Computed values

A Mn substitutional (Mn_Si) in diamond cubic Si (space group No. 227) (charge +1, spin 1, about Td symmetry, nucleus: Si with 3 Si at 2.35 Å and 1 Mn at 2.49 Å, 2.49 Å from the atom with the most spin, mean of 4 alike) was studied in PBEsol on HSE06 geometries (remark: may be spin-contaminated), where its Voronoi atomic spin population ρ equals -0.121 electrons.